As4 Ba3 Ca3 P2 (No. 155) by r2SCAN+rVV10 (remark: doubtful: it includes the strain energy of another functional's geometry) => mixing energy relative to BaCaAs2 and BaCaP2 in the P-6m2 structure 8.266 meV/atom